At the DFT-PBE level, orthorhombic K4NaAgCl6 in No. 65 (under +2.25% shear between [010] and [001]) shows an effective mass of electrons of 0.52 m_0. At the PET-MAD-S 1.6 (machine-learned potential) level, monoclinic Ga4Al2N5Sb in No. 6 shows an atomic volume of 13.3 Å3/atom.